Simulation summary

Te_{Ca} in powellite (MoCaO4) (substitution level 1/8) was studied in r2SCAN, where its total spin moment m_s of the cell equals 2 μB and its maximum spin magnetic moment on a single atom equals 0.480 μB.

Within PBEsol, S_{O} in tetragonal MoCs2OBr5 in #107 (substitution level 1/4) is found to have a total spin moment m_s of the cell of 4 μB and a maximum spin magnetic moment on a single atom of 0.677 μB.

Co_{Si} (site 3 of 3) in HP2-SiS2 in #14 (substitution level 1/12) was studied in LDA, where its total spin moment m_s of the cell equals 1.015 μB and its maximum spin magnetic moment on a single atom equals 0.754 μB.

Au_{Ge} (4-fold site) in titanite-type CaGe2O5 in #15 (substitution level 1/8) was studied in WC, where its total spin moment m_s of the cell equals 0.999 μB and its maximum spin magnetic moment on a single atom equals 0.262 μB.

Ti_{Sc} in rhombohedral AlScY2O6 in #148 (substitution level 1/4) was studied in PBEsol+SOC, where its total spin moment m_s of the cell equals 0.999 μB, its maximum spin magnetic moment on a single atom equals 0.748 μB and its maximum absolute m_orb over all atomic sites equals 0.001 μB.

Mn_{W} in monoclinic WCaO4 in #15 (substitution level 1/4) was studied in PBEsol (remark: doubtful: it relaxed to a cell whose proportions differ from the given one's by over 8%), where its total spin moment m_s of the cell equals 1 μB and its maximum spin magnetic moment on a single atom equals 0.727 μB.

Within mBEEF, B_{C} (site 2 of 2) in monoclinic PtRb2C4N4 in #15 (substitution level 1/16) is found to have a total spin moment m_s of the cell of 1 μB and a maximum spin magnetic moment on a single atom of 0.517 μB.

Within TPSS, Bi substituting for S (site 3 of 3) in AgCd2GaS4 in Pmn21 (1 in 16) is found to have a total spin moment m_s of the cell of 1 μB.

Within TASK, Se_{Br} in tetragonal KHBr2 in #140 (substitution level 1/16) is found to have a total spin moment m_s of the cell of 1 μB and a maximum spin magnetic moment on a single atom of 0.566 μB.

V_{F}^{×} in orthorhombic PdRb2F2Cl2 in #25 (28-atom host supercell) was studied in r2SCAN+D3(BJ), where its total spin moment m_s of the cell equals 1 μB and its maximum spin magnetic moment on a single atom equals 0.560 μB.

A neutral Ni vacancy in Ni2H in P-3m1 (27-atom cell) was studied in LDA (remark: doubtful), where its total spin moment m_s of the cell equals 2.591 μB.

V_{Al}^{×} in tetragonal AlGaBeSe4 in #82 (56-atom host supercell) was studied in r2SCAN, where its total spin moment m_s of the cell equals 3 μB and its maximum spin magnetic moment on a single atom equals 0.336 μB.

Within r2SCANh, Te_{Cl} (site 2 of 2) in tetragonal ordered AgCl0.75Br0.25 in #121 (substitution level 1/12) (remark: doubtful) is found to have a total spin moment m_s of the cell of 1 μB.

In_{Mg} in orthorhombic VMgO3 in #63 (substitution level 1/6) was studied in PBEsol, where its total spin moment m_s of the cell equals 6.927 μB and its maximum spin magnetic moment on a single atom equals 0.846 μB.

H_{i}^{×} in monoclinic CsH4AlO2F4 in #15 (24-atom host supercell) was studied in PBEsol, where its total spin moment m_s of the cell equals 1 μB and its maximum spin magnetic moment on a single atom equals 0.707 μB.

Within PBEsol, Te_{I} (site 1 of 3) in orthorhombic ordered Cs0.2Rb0.8I in #71 (substitution level 1/15) is found to have a total spin moment m_s of the cell of 1 μB.

Within DD-r2SCANH, Mg_{Au}^{×} in monoclinic Au2MgO4 in #15 (28-atom host supercell) (remark: doubtful) is found to have a total spin moment m_s of the cell of 0.250 μB and a maximum spin magnetic moment on a single atom of 0.053 μB.

Within r2SCAN, Cu_{Ir} (site 3 of 3) in orthorhombic CoIr2W in #38 (substitution level 1/16) (remark: doubtful) is found to have a total spin moment m_s of the cell of 9.137 μB.

Within r2SCAN, V_{Cs}^{×} (site 1 of 3) in tetragonal ordered Cs1.5K0.5S in #115 (24-atom host supercell) is found to have a total spin moment m_s of the cell of 1 μB and a maximum spin magnetic moment on a single atom of 0.139 μB.

Cr_{Mn}^{×} in triclinic Cr2MnSe4 in #2 (28-atom host supercell) was studied in PBEsol, where its total spin moment m_s of the cell equals 1 μB and its maximum spin magnetic moment on a single atom equals 3.881 μB.

Ga_{Sn} (site 1 of 2) in rhombohedral ordered Na0.5Li0.5SnBr3 in #146 (substitution level 1/6) was studied in r2SCAN+D3(BJ)-ATM, where its total spin moment m_s of the cell equals 1 μB and its maximum spin magnetic moment on a single atom equals 0.361 μB.

Within vdW-DF2, Al_{Ga} (4-fold site) in inverse spinel Ga2CuO4 in #74 (substitution level 1/8) is found to have a total spin moment m_s of the cell of 4 μB and a maximum spin magnetic moment on a single atom of 0.606 μB.

Within HISS, Se_{O} (next to 1 Sn) in tetragonal SnMnSr4O8 in #123 (substitution level 1/16) (remark: not the ground state) is found to have a total spin moment m_s of the cell of 6 μB and a maximum spin magnetic moment on a single atom of 2.786 μB.

Within PBEsol+U, Al_{Mn} (site 2 of 2) in triclinic Mn3Rb2O4 in #2 (substitution level 1/12) (remark: not the ground state; doubtful: the moment doesn't fit the electron count, so bands are partly filled on this k-mesh) is found to have a total spin moment m_s of the cell of 54.11 μB and a maximum spin magnetic moment on a single atom of 4.657 μB.

Within r2SCAN, N_{O} (site 2 of 3) in tetragonal Ti2LaKO6 in #123 (N doping level: 4.17%) is found to have a total spin moment m_s of the cell of 1 μB and a maximum spin magnetic moment on a single atom of 0.494 μB.

Within r2SCAN+rVV10, Pb_{Bi} (site 2 of 3) in orthorhombic Bi3AgO4Br2 in #38 (substitution level 1/9) is found to have a total spin moment m_s of the cell of 1 μB and a maximum spin magnetic moment on a single atom of 0.425 μB.

Within optB88-vdW, Cu_{i}^{×} in hexagonal ZnS (36-atom host supercell) (remark: doubtful) is found to have a total spin moment m_s of the cell of 0.499 μB and a maximum spin magnetic moment on a single atom of 0.117 μB.

W substituting for Nb in BiNbO4 in C2/c (1 in 4) was studied in LDA (remark: doubtful: the moment doesn't fit the electron count, so bands are partly filled on this k-mesh), where its total spin moment m_s of the cell equals 0.530 μB and its maximum spin magnetic moment on a single atom equals 0.343 μB.

V_{Y}^{×} in a sheet of YBr3 (32-atom host supercell) was studied in r2SCAN, where its total spin moment m_s of the cell equals 3 μB and its maximum spin magnetic moment on a single atom equals 0.428 μB.

Within r2SCAN+D3(BJ), Sb_{Se} (site 1 of 3) in triclinic SeS in #1 (substitution level 1/12) (remark: doubtful) is found to have a total spin moment m_s of the cell of 1 μB.

Within r2SCAN+D4, In_{Cd} (site 1 of 3) in monoclinic ordered Cd0.75Zn0.25Te in #6 (substitution level 1/12) (remark: doubtful: the moment doesn't fit the electron count, so bands are partly filled on this k-mesh) is found to have a total spin moment m_s of the cell of 0.750 μB and a maximum spin magnetic moment on a single atom of 0.178 μB.

P_{S} (site 1 of 2) in monoclinic Zn3S2Te in #9 (substitution level 1/12) was studied in SOGGA (remark: doubtful: the moment doesn't fit the electron count, so bands are partly filled on this k-mesh), where its total spin moment m_s of the cell equals 0.645 μB and its maximum spin magnetic moment on a single atom equals 0.069 μB.